DFT results

According to r2SCAN, a (210)-oriented Ba2LaPaO6 surface (Fm-3m, #225) has an IP of 3.81 eV.
According to r2SCAN, a (11-20)-oriented BaSm2MnHPO2F2 surface (R3m, #160) (remark: 4f levels left out) has an IP of 3.25 eV.
At the r2SCAN level, a (11-24)-oriented Ni2In-type SrF2 surface shows an IP of 6.66 eV. Experimentally, SrF2 (Fm-3m) has an ionisation energy of 10.96 eV (printed as work function, Fermi energy plus half the gap).
At the r2SCAN level, the (1-13) surface of LiLa2YHfTiO9 (P-1) shows an IP of 5.95 eV.
According to r2SCAN, a (111)-oriented Pb2HfReO6 surface (C2/m, #12) has an IP of 3.75 eV.
According to r2SCAN, the (11-20) surface of Y3BO3N2 (P-6m2) has an IP of 3.65 eV.
At the r2SCAN level, a (021)-oriented CeLu2MgN4 surface (Cmmm, #65) shows an IP of 3.67 eV.
According to r2SCAN+rVV10, a (110)-oriented MgSb2S4 surface (Pbam, #55) has an IP of 5.82 eV.
According to r2SCAN, a (001)-oriented BiNbReO6 surface (P-1, #2) has an IP of 3.38 eV.
At the r2SCAN level, the (11-20) surface of BeCrN2 (R3m) (no spin) shows an IP of 4.65 eV.
According to r2SCAN, the (110) surface of MgAl2O4 (I-42d) has an IP of 6.75 eV.
According to r2SCAN, a (102)-oriented BaCdSbCl surface (P4/nmm, #129) has an IP of 3.88 eV.
According to r2SCAN, a (10-14)-oriented rhombohedral perovskite LaAlO3 surface has an IP of 6.43 eV.
According to r2SCAN+U, a (100)-oriented CuFeO2 surface (P41212, #92) has an IP of 5.25 eV.
At the r2SCAN level, the (10-1) surface of Mg3MoN4 (P-1) shows an IP of 4.70 eV.
At the r2SCAN+rVV10 level, a (100)-oriented HgSe surface (P42/mnm, #136) shows an IP of 5.52 eV. As measured, HgSe (F-43m) has an ionisation energy of 5.8 eV (photoelectric threshold).